DFT results

Formula  Symmetry  System  Theory  Remark  Result
monoclinic HfO2  P21/c  Nb on Hf's site next to a vacancy of O, charge -1, spin 1, on the O site with 4 Hf at a mean 2.20 Å, about C1 symmetry, nucleus: O with 3 Hf at 2.04 to 2.13 Å, 3.52 Å from the atom with the most spin  DFT-HSE06  the sign means little, as η is near 1  electric quadrupole interaction constant eQV_zz/h of O-17 0.82 MHz; asymmetry parameter η 0.99
sapphire (aluminum(III) oxide)  -  Zr_Al-Ge_Al pair, charge +1, spin 1/2, about C3 symmetry, nucleus: O with 2 Al at 1.82 to 1.83 Å and 1 Zr at 2.08 Å, 2.34 Å from the atom with the most spin, mean of 3 alike  DFT-HSE06  this charge is never the stable one; the sign means little, as η is near 1  electric quadrupole interaction constant eQV_zz/h of O-17 -2.55 MHz; asymmetry parameter η 0.91
monoclinic zirconium(IV) oxide  -  V_O-Al_Zr pair, charge 0, spin 1/2, on the O site with 3 Zr at a mean 2.09 Å, about C1 symmetry, nucleus: O with 1 Al at 1.85 Å and 2 Zr at 2.05 to 2.17 Å, 4.1 Å from the atom with the most spin  r2SCAN on HSE06 geometries  -  electric quadrupole interaction constant eQV_zz/h of O-17 -1.20 MHz; spin-up minus spin-down electron count in the atom's Voronoi cell 0.021 electrons